Computed values

* oxygen atom at a regular site near the amorphous HfO2/amorphous In3GaZn2O8 interface, 0.5 Å into the amorphous In3GaZn2O8 from interface 1, total charge +1, reaction: O-H → H on another O, sought towards the channel's middle: HISS + transition-state theory with a kT/h prefactor (remark: one path at one site in one model; not checked against measurements) log10 of the backward rate constant in s⁻¹, including ZPE correction, at 125 °C 4.4, log10 of the backward rate constant in s⁻¹, including ZPE correction, at 400 °C 8.1
* an isolated pair of neutral Se and W atoms, lowest electronic state found, classical scattering by the repulsive part of the potential, by centre-of-mass energy: scalar-relativistic PBE0 (remark: not checked against measurements) momentum-transfer cross section at 100 eV 4.80 Å², momentum-transfer cross section at 300 eV 3.07 Å², momentum-transfer cross section at 1000 eV 1.72 Å², momentum-transfer cross section at 3000 eV 0.967 Å²
* N at the coincidence interface of Ir(111) with bcc Ta(110), one solute atom per 0.77 nm², matched at 6:5 surface cells, rotated by 19.5°, Ta strained by 0.8% and -1.3%: RPBE (remark: the same calculation in r2SCAN missed its lab check; an idealized interface, with no sites tried inside the Ta; the conductor would break within itself first) change in ideal work of separation per segregant atom, Rice-Wang thermodynamic model, segregant on the Ir fracture surface (negative if embrittling) 1.50 eV
* dehydrated amorphous SiO2 surface exposing strained silicon atoms and bearing 1.4 free OH groups per square nanometer, O atom (in C3H5O2; bonded to C) of reacted EtCOOH (split into C3H5O2 (on Si) and H (on O)), at a coverage of 0.69/nm²: PBEsol ΔSCF on r²SCAN+rVV10 geometries (remark: its lab check passed, but had no case like this; one small patch, and a learned potential made the glass; the surface is metastable, as it has a lower form; other products may be lower) EB(O 1s) (adsorbate-free surface E_vac = 0, calibrated to one experimental line) 538.04 eV, O 1s CLS relative to the substrate component -0.13 eV